DFT results

Hg2Pb2AsP2Sb in C2, on the lattice of Cd2Pb2AsP2Sb by GGA-PBEsol → frequency of the lowest Γ-point optical mode (negative values denote imaginary frequencies) 25.34 1/cm